Compound  Case  Functional  Remark  ⁶⁷Zn quadrupolar coupling constant CQ [MHz]
wurtzite ZnO  substitutional Ag impurity at the Zn site neighboring a Zn-site vacancy, charge 0, spin 1/2, about Cs symmetry, nucleus: Zn with 4 O at 1.96 to 1.98 Å, 4.39 Å from the atom with the most spin, mean of 2 alike  PBEsol on HSE06 geometries  not a gapped ground state in this method; the sign means little, as η is near 1  -2.27